DFT results

r2SCAN gives Cs2Zr7Ta2C6Bi4 (space group #2) a net spin moment of 0.00 μB/atom.